| formula | space group | method | remark | result |
|---|---|---|---|---|
| Na2Hf3Cl8 | R3m | PET-MAD-S 1.6 (machine-learned potential) | without LO-TO splitting | ω_max(Γ) 288 cm^-1 |
| Fe5Ni | Cmmm | EAM (force field) | - | GH 76.62 GPa; Hill-averaged Young's modulus 203.1 GPa |